[r²SCAN] BaSiC3 (P6/mmm): mass per unit volume = 4.10 g cm⁻³, energy above the convex hull of competing phases = 19 meV per atom, atomization energy per atom = 6.15 eV/atom, density of states at the Fermi level = 0.31 per eV per atom
[r²SCAN+rVV10] SnSbSe2S2 (P-3m1, trigonal): mass per unit volume = 5.02 g cm⁻³, energy above the convex hull of competing phases = 52 meV per atom, atomization energy per atom = 3.30 eV/atom, density of states at the Fermi level = 0.30 per eV per atom
[r²SCAN] MnFe7Co3Al (Pmm2, orthorhombic): mass per unit volume = 7.61 g cm⁻³, energy above the convex hull of competing phases = 25 meV per atom, atomization energy per atom = 4.64 eV/atom, density of states at the Fermi level = 0.41 per eV per atom
[r²SCAN] CsBaMnCrN4 (Pbcm, orthorhombic): mass per unit volume = 5.12 g cm⁻³, energy above the convex hull of competing phases = 2 meV per atom, atomization energy per atom = 4.28 eV/atom, density of states at the Fermi level = 0.15 per eV per atom
[r²SCAN] Ba2Bi2O5 (P21/c, monoclinic): mass per unit volume = 7.56 g cm⁻³, energy above the convex hull of competing phases = -21 meV per atom, atomization energy per atom = 4.63 eV/atom
[r²SCAN] YRh3O6 (P212121, orthorhombic): mass per unit volume = 7.32 g cm⁻³, energy above the convex hull of competing phases = 2 meV per atom, atomization energy per atom = 5.41 eV/atom
[r²SCAN] Zr2(CN2)N2 (P-3m1, trigonal): mass per unit volume = 4.73 g cm⁻³, energy above the convex hull of competing phases = -75 meV per atom, atomization energy per atom = 6.73 eV/atom
[r²SCAN+rVV10] Cs3Ca2F7 (P4/mmm, tetragonal): mass per unit volume = 4.28 g cm⁻³, energy above the convex hull of competing phases = 0 meV per atom, atomization energy per atom = 4.73 eV/atom
[r²SCAN] TiTa2CO2 (Amm2, orthorhombic): mass per unit volume = 11.02 g cm⁻³, energy above the convex hull of competing phases = 358 meV per atom, atomization energy per atom = 7.31 eV/atom, density of states at the Fermi level = 0.14 per eV per atom
[r²SCAN] Ir2ZnAl (Fm-3m): mass per unit volume = 14.73 g cm⁻³, energy above the convex hull of competing phases = 8 meV per atom, atomization energy per atom = 5.49 eV/atom, density of states at the Fermi level = 0.22 per eV per atom
[r²SCAN] Mo3Ni20B6 (C2/m, monoclinic): mass per unit volume = 8.82 g cm⁻³, energy above the convex hull of competing phases = 77 meV per atom, atomization energy per atom = 5.23 eV/atom, density of states at the Fermi level = 0.61 per eV per atom
[r²SCAN+U] Co2Ga4O9 (P-3c1, trigonal): mass per unit volume = 6.46 g cm⁻³, energy above the convex hull of competing phases = 43 meV per atom
[r²SCAN+rVV10] MgCdSn2As4 (I-4, tetragonal): mass per unit volume = 5.06 g cm⁻³, energy above the convex hull of competing phases = 0 meV per atom, atomization energy per atom = 3.08 eV/atom
[r²SCAN+rVV10] Cs6C32Te9 (Imm2, orthorhombic): mass per unit volume = 3.90 g cm⁻³, atomization energy per atom = 6.08 eV/atom, density of states at the Fermi level = 0.104 per eV per atom
[rev-vdW-DF2] CaZnPbAs2 (P-3m1, trigonal): mass per unit volume = 6.12 g cm⁻³, energy above the convex hull of competing phases = 4 meV per atom
[r²SCAN+U+rVV10] Sr7MnTaW7O32 (P1): mass per unit volume = 6.58 g cm⁻³, energy above the convex hull of competing phases = 55 meV per atom
[r²SCAN] WC (Pm-3m): mass per unit volume = 13.13 g cm⁻³, energy above the convex hull of competing phases = 865 meV per atom, atomization energy per atom = 7.10 eV/atom, density of states at the Fermi level = 0.62 per eV per atom; vs experiment: WC (P-6m2): density = 15630 kg/m³ (298 K), cohesive energy = 376 kcal/mol, or 8.15 eV per atom
[r²SCAN] DyMgNi4 (F-43m): mass per unit volume = 8.43 g cm⁻³, energy above the convex hull of competing phases = -40 meV per atom, density of states at the Fermi level = 0.67 per eV per atom
[r²SCAN] G-phase Sc6Co16Si7: mass per unit volume = 6.38 g cm⁻³, energy above the convex hull of competing phases = -11 meV per atom, atomization energy per atom = 5.11 eV/atom, density of states at the Fermi level = 0.67 per eV per atom
[r²SCAN] Au7Hg (I4/mmm, tetragonal): mass per unit volume = 18.25 g cm⁻³, energy above the convex hull of competing phases = 24 meV per atom, atomization energy per atom = 3.04 eV/atom, density of states at the Fermi level = 0.29 per eV per atom
[r²SCAN+rVV10] GdBi17Te17Se18S (P1, triclinic): mass per unit volume = 7.16 g cm⁻³, energy above the convex hull of competing phases = 63 meV per atom, atomization energy per atom = 2.98 eV/atom
[r²SCAN+rVV10] RbAcS2 (R-3m): mass per unit volume = 4.81 g cm⁻³, energy above the convex hull of competing phases = -126 meV per atom, atomization energy per atom = 4.89 eV/atom
[r²SCAN] Mg16Hf15CoB64 (P6/mmm, hexagonal): mass per unit volume = 6.76 g cm⁻³, atomization energy per atom = 6.01 eV/atom, density of states at the Fermi level = 0.134 per eV per atom
[r²SCAN+rVV10] PSeBr (P21/c): mass per unit volume = 3.81 g cm⁻³, energy above the convex hull of competing phases = 17 meV per atom, atomization energy per atom = 2.77 eV/atom
[r²SCAN] Ba2CaSc4In3O2 (I4/mmm, tetragonal): mass per unit volume = 4.95 g cm⁻³, energy above the convex hull of competing phases = 60 meV per atom, atomization energy per atom = 4.30 eV/atom, density of states at the Fermi level = 0.49 per eV per atom
[r²SCAN] AcRh2Ge2 (P4/nmm): mass per unit volume = 9.87 g cm⁻³, atomization energy per atom = 5.31 eV/atom, density of states at the Fermi level = 0.606 per eV per atom
[r²SCAN+rVV10] ScGe2VSe6 (Fdd2, orthorhombic): mass per unit volume = 4.93 g cm⁻³, energy above the convex hull of competing phases = 80 meV per atom, atomization energy per atom = 4.15 eV/atom, density of states at the Fermi level = 0.08 per eV per atom
[r²SCAN+rVV10] ZrGe8Si3Se24 (P1, triclinic): mass per unit volume = 4.52 g cm⁻³, energy above the convex hull of competing phases = 42 meV per atom, atomization energy per atom = 3.69 eV/atom
[r²SCAN] NiIrGe2 (C2/m, monoclinic): mass per unit volume = 11.18 g cm⁻³, energy above the convex hull of competing phases = 94 meV per atom, atomization energy per atom = 5.15 eV/atom, density of states at the Fermi level = 0.39 per eV per atom
[r²SCAN] Ba4AcIn2SnO10 (P4/mmm, tetragonal): mass per unit volume = 6.98 g cm⁻³, energy above the convex hull of competing phases = 37 meV per atom, atomization energy per atom = 5.21 eV/atom
[r²SCAN] AcGe3 (P63/mmc, hexagonal): mass per unit volume = 7.82 g cm⁻³, energy above the convex hull of competing phases = 87 meV per atom, atomization energy per atom = 4.24 eV/atom, density of states at the Fermi level = 0.41 per eV per atom
[r²SCAN+rVV10] SnOF2 (Cmcm, orthorhombic): mass per unit volume = 5.71 g cm⁻³, atomization energy per atom = 4.41 eV/atom; vs experiment: SnOF2 (cubic): density = 4.77 g/cm³